With r²SCAN ΔSCF on r²SCAN+rVV10 geometries, we obtain for a surface O atom (bonded to 3 Zr, and to Hf of the adsorbate; 0.9 Å below the adsorbate-free surface's top heavy atom) beside intact adsorbed HfF4 on monoclinic ZrO2(-111) hydroxylated to 4.5 bridged OH groups/nm² (surface concentration Γ = 0.75 nm⁻²) (remark: its lab check passed, but had no case like this; a bond of the surface opens) a BE(O 1s) relative to E_vac of the surface prior to adsorption (single-line experimental calibration) of 534.85 eV, an O 1s core-level shift with respect to the substrate line of 0.19 eV, an initial-state component of the O 1s binding energy shift with respect to the substrate line of 0.01 eV and a screening component of the substrate-referenced oxygen 1s binding-energy shift of 0.18 eV.
Calculations on an O atom (bonded to 1 In and 2 Ga; 2.43 Å from the defect) at interstitial H (charge +1; as a hydroxyl; nearest metals Ga at 2.3 Å, Ga at 2.4 Å, In at 2.5 Å, Ga at 3.0 Å and In at 3.0 Å) in amorphous indium-gallium oxide (1:2 In:Ga) with HSE06 on r²SCAN geometries (remark: such values missed their lab check; a learned potential made the glass; the sign means little, as η is near 1) yield a ¹⁷O C_Q of 3.15 MHz.
Calculations on a shorted capacitor of tetragonal (P4mm) BaTiO3 (001) between Fe(001) electrodes (16 cation planes thick, ending in TiO2 below and BaO above, bcc Fe strained to fit the film, abrupt single-domain model, polarized away from the top interface, reached by spontaneous reversal from the opposite polarity) with LDA on r²SCAN+rVV10 geometries (remark: the same calculation in HSE06 missed its lab check; carriers spilled into the film in r2SCAN+rVV10, so barriers and fields reflect a pinned band edge, not the interface) yield an n-type SBH (polarization away from the interface) of -0.13 eV, an electron barrier Φe at the interface with positive bound polarization charge of -0.18 eV, a hole injection barrier at the electrode from which the polarization points away of 1.91 eV and a depth of the valence-band maximum below the electrode Fermi level (P toward the interface) of 1.95 eV.
Calculations on the vapor-phase ligand metathesis of TaI5 with GeH4 giving TaHI4 and GeH3I with r²SCAN-D4//ωB97X-D3(BJ) (remark: not checked against measurements) yield an enthalpy of the singlet transition state relative to the separated reactants at 298 K of 77.5 kJ/mol.
Calculations on a surface N atom (bonded to 3 Ga, and to O of the adsorbate; 0.1 Å below the adsorbate-free surface's top heavy atom) beside intact adsorbed O2 on bare, unpassivated (10-10) GaN (surface concentration Γ = 1.01 nm⁻²) with r²SCAN on r²SCAN+rVV10 geometries yield a Bader effective charge of nitrogen in the ground state of -0.94 e and a N Bader charge (core-hole state, incl. hole charge) of -0.83 e.
Calculations on interstitially incorporated Co in amorphous In2O3 (+3 charge state, Fermi level at the middle of the gap, averaged over supercells using the most stable site in each) with r²SCAN+rVV10 on r²SCAN geometries (remark: not checked against measurements; a learned potential made the glass) yield an E_sol vs. bulk Co of -2.83 eV and a solution energy relative to a free Co atom of -7.72 eV.
With DFT-LDA, we obtain for antiparallel bilayer MgCl2 halfway between the AbC AcB and AbC BaC stackings (stacking notation starts at the bottom, capitals mark anions) (remark: not checked against measurements) a total energy relative to the AbC AcB stacking of 8.83 meV per unit cell and a van der Waals gap (distance between facing atomic planes) of 3.082 Å.
Calculations on the aqueous conversion of [Fe(C2H4NO2)2(H2O)2] (octahedral, quintet, ligand bound by 2 amine N and 2 carboxyl O) to [Fe(C2H4NO2)2(H2O)3] (octahedral, quintet, ligand bound by 2 amine N and 1 carboxyl O) (balanced by liquid water; ligand, in any protonation state: glycinate) with LC-ωPBE-D3(BJ)/SMD//B3LYP-D4 with no outer waters (remark: not checked against measurements) yield a Gibbs energy change under standard-state conditions at 25 °C of 28.7 kJ/mol.
With LAK on r²SCAN geometries, we obtain for an O atom (bonded to 2 In and 2 Zn; 2.54 Å from the defect) at an O vacancy holding two H (charge +2; as one H on metal and a hydroxyl; the missing O was bonded to 3 In and 1 Zn; nearest metals In at 2.2 Å, In at 2.4 Å, Zn at 2.5 Å, In at 3.1 Å and In at 3.2 Å) in a-InGaZnO (In:Ga:Zn = 1:3:6) (remark: such values missed their lab check; a learned potential made the glass) a ¹⁷O C_Q of -2.36 MHz.
Calculations on the reaction Zr(OCH3)2* + 2 F* → Zr vacancy + ZrF2(OCH3)2(g) at a top Zr atom (originally bonded to 6 F) on a-ZrF4 (1.39 nm² surface cell) with rev-vdW-DF2//r²SCAN+rVV10 (remark: not checked against measurements; one site of one small amorphous model) yield a desorption energy of the etching product of 2.98 eV.
Calculations on a free-standing (111) film of 6 cation layers cut from monoclinic (P21/c) ZrO2 (bare, doped with 1 Al for Zr and 1 interstitial H per 49 Å² cell, dopants in the middle layers) with one-shot HSE06 on r²SCAN+rVV10 orbitals and geometries (remark: not checked against measurements; the k-mesh can miss a band edge) yield a higher of the two faces' vacuum levels minus the valence band edge energy of 7.84 eV, a depth of the valence band maximum below the lower of the two surface vacuum levels of 7.66 eV, a χ (face with higher E_vac) of 2.57 eV, an electron affinity (EA) on the lower-vacuum-level side of 2.40 eV and a theoretical bandgap energy (counting any surface states) of 5.27 eV.
Calculations on the transition state for diffusion of Si into the Al-terminated θ-CuAl2(001) surface (silicon at 1.4 atoms/nm², between the lowest-energy surface site and the lowest-energy site 2.15–5 Å deep) with rev-vdW-DF2 (remark: rough, as the saddle is mainly a motion of other atoms; the saddle leads to a state with a displaced host atom) yield a lower of the two Si vibrational frequencies perpendicular to the path (host atoms fixed) of 247 cm^-1 and a higher of the two Si vibrational frequencies perpendicular to the path (host atoms fixed) of 300 cm^-1.
With B2GP-PLYP-D3(BJ)//ωB97X-D3(BJ), we obtain for the gas-phase dissociation Zr(OMe)4(NCMe) → Zr(OMe)3(NCMe) + OCH3 (NCMe: acetonitrile) (remark: not checked against measurements) a BDE at 0 K of 4.25 eV.
With ωB97M-V//ωB97X-D3(BJ), we obtain for TaI5 + SiHCl3 → Ta(SiCl3)I4 + HI (silylation, gas phase) an Eckart tunnelling correction κ for the highest-energy TS at 100 °C of 1, an Eckart tunnelling correction κ for the highest-energy TS at 200 °C of 1, an Eckart tunnelling correction κ for the highest-energy TS at 300 °C of 1 and an Eckart tunnelling correction κ for the highest-energy TS at 400 °C of 1.
Calculations on CH3CH2OH(ads) → CH3CH2O(ads) + H(ads) on acetylacetonate-covered Mo(110) (2.3 ligands/nm²) (1.75 nm² cell, acac: acetylacetonate) with harmonic transition-state theory on optB88-vdW//rev-vdW-DF2 (remark: the same calculation in rev-vdW-DF2 missed its lab check on clean surfaces' barriers; the layer has a lower arrangement that the search missed; the barrier may be too high, as the path starts above the reactants' lowest state; any barrier to entering the layer is left out) yield a log10 of the reactive sticking coefficient at 300 °C, neglecting site blocking by the layer of -0.6.
With r²SCAN+rVV10//rev-vdW-DF2, we obtain for CHCNH2 adsorbed on Co/Si-terminated CoSi2(110) (remark: the same calculation in rev-vdW-DF2 missed its lab check on binding energies) a ΔG_ads (harmonic approximation, 200 °C, 10 Pa) of -1.85 eV, a ΔG_ads (harmonic approximation, 300 °C, 10 Pa) of -1.56 eV and a ΔG_ads (harmonic approximation, 400 °C, 10 Pa) of -1.28 eV.
Calculations on a CaTiO3/CaZrO3 superlattice (perovskite structure, (001) orientation) (m = 1 and n = 1 cation layers, stress σ = 0, P21) with HSE06 on r²SCAN+rVV10 geometries (remark: not checked against measurements) yield a theoretical bandgap energy of 4.28 eV.
With DD-r²SCAN, we obtain for a phosphorus dopant on a silicon site next to a boron dopant on a silicon site in hafnium silicate in I41/amd (lowest-energy structure taken separately for each charge) (remark: the pair may not be bound; not checked against measurements) a lowest principal value of the elastic dipole tensor for q = -2, EF = E_VBM (positive = expansive) of -3.1 eV, an intermediate principal component of the defect elastic dipole in charge state -2, Fermi energy at the valence-band maximum, positive for a defect that expands the host of -2.0 eV and a P1 in the -2 charge state for EF = Ev (elastic dipole principal values ordered P1 ≥ P2 ≥ P3, positive for dilatation of the crystal) of 1.7 eV.
Calculations on antipolar orthorhombic (Pbca) Hf0.5Zr0.5O2 with Ba on 3.12% of the cation sites and compensating vacancies on 1.56% of the O sites (clamped to the polar phase's (001) plane at -1% biaxial strain, in its own lowest orientation, one quasi-random Zr16Hf15BaO63 cell) with GGA-PBEsol (remark: not checked against measurements) yield a short lattice constant of the pseudocubic cell of 4.987 Å, a middle pseudocubic lattice parameter of 5.116 Å and a long-axis lattice parameter of the pseudocubic cell of 5.210 Å.
With r²SCAN, we obtain for crystalline InGaZnO4 (R3m) containing 4.9×10²⁰ cm⁻³ of substitutional H on 1% of the O positions (crystal with Ga and Zn in separate layers, periodic array of neutral dopants, site beside 1 Ga and 3 Zn, at the undoped r2SCAN lattice) (remark: not checked against measurements) a mean linear eigenstrain of the cell of 0.058 %, a relative change in lattice parameter c on relaxing the cell of 0.237 %, a lattice strain perpendicular to the c axis upon cell relaxation of -0.031 %, a lattice strain Δa/a0 normalised by the number of dopant atoms per unit volume of 1.18 Å3 and a theoretical strain-only band gap change ΔEg on doping of -0.011 eV.
Calculations on substrate-free 1L black phosphorus (phosphorene) with one adsorbed Sn atom with HSE (remark: not checked against measurements) yield a binding energy of the free neutral atom to the sheet (positive if bound) of 1.49 eV.
Calculations on the transition state of the gas-phase ligand exchange InF3 + SiH(CH3)3 → InHF2 + SiF(CH3)3 (singlet path) with ωB97X-D3(BJ) yield a forming Si–F bond length of 2.03 Å and a BO_Mayer(Si–F) of the forming bond of 0.42.
Calculations on the etch step (*Ge)2(*GeH)GeH + Br(g) → (*Ge)2(*GeH)Ge• + HBr(g) (Br• taking H) on Ge(100)-(2×1), with one H on each dimer atom (1.28 nm² cell) with RPBE//r²SCAN+rVV10 (remark: not checked against measurements; a state is metallic, and so sensitive to the k-mesh; the gas has taken charge in one state, which semilocal DFT tends to put too low; without the halogen atom's spin-orbit coupling) yield an adsorption energy E_ads before reaction (negative = exothermic) of -1.04 eV.
Calculations on the removal of one surface atom as TiI4(g) on TiSi2(C54)(001), rearranged from the bare surface, at 7.7 adsorbed I per nm² (1.57 nm² surface cell) with rev-vdW-DF2//r²SCAN+rVV10 (remark: not checked against measurements; a rebuilt layer, which a real surface needn't reach; an upper bound) yield a minimum removal energy over the sites sampled, any ligands coming from the surface of 1.48 eV.